Simulation summary

* CoAlCl6 (space group C2, No. 5): hybrid DFT (HSE06) calculated least direct gap 3.55 eV, calculated band gap with spin-orbit coupling 3.39 eV
* PbFCl-type BaHBr: hybrid DFT (HSE06) calculated least direct gap 4.10 eV, calculated band gap with spin-orbit coupling 4.08 eV
* SrVTeO6 (space group P312, No. 149): GW (G0W0@r2SCAN) calculated least direct gap 2.24 eV, calculated band gap with spin-orbit coupling 2.18 eV, quasiparticle weight at valence top 0.69, quasiparticle weight at conduction bottom 0.69
* CaEuTi2N4 (space group Pmm2, No. 25): hybrid DFT (HSE06) calculated least direct gap 0.08 eV
* TlYO3 (space group R-3, No. 148): DFT (r2SCAN) calculated least direct gap 2.28 eV, calculated band gap with spin-orbit coupling 2.03 eV
* SrBiCoRuO6 (space group Pc): hybrid DFT (HSE06) calculated least direct gap 2.23 eV
* Gd2TiO5 (space group P2_1/c, No. 14): DFT (r2SCAN) calculated least direct gap 4.42 eV
* MgV4O4(PO4)4 (space group P-1): hybrid DFT (HSE06) calculated least direct gap 1.68 eV